At the HSE06-D3(BJ)//r2SCAN+rVV10 level, the reaction In-O-H* + Sn(NMe2)4 → In-O-Sn(NMe2)3* + HNMe2 (next cycle's ligand exchange; following O-H* + InMe3 → O-InMe2* + CH4 and then O-InMe2* + H2O → O-InMe(OH)* + CH4 and then O-InMe(OH)* + H2O → O-In(OH)2* + CH4; the grafted In is bonded to one O and one OH of the surface) on (101) face of α-cristobalite (SiO2) bearing 4.9 single silanols (≡Si–OH) per square nanometre (slab area 1.63 nm² per cell) (remark: the starting surface has a lower form) shows a calculated electronic gap of the thin slab model with its surface states prior to the reaction step of 6.17 eV, a top of the slab's occupied states referenced to vacuum before the step of -8.52 eV, a slab LUMO energy relative to vacuum before the reaction step of -2.35 eV, a calculated thin-slab band gap with surface states for the activated complex of 4.24 eV, a calculated E_gap (thin slab, incl. surface states, after reaction, any gas product removed) of 4.31 eV and an energy of the slab's highest occupied state with respect to vacuum after reaction and desorption of any gaseous byproduct of -5.88 eV.